DFT results

r2SCANh run on MoScO4F (space group C2/m, No. 12), neutral interstitial F (F(i)), cell size N_atoms = 28 (remark: doubtful) finished: computed energy of the lowest unoccupied state relative to the highest occupied state = 0.205 eV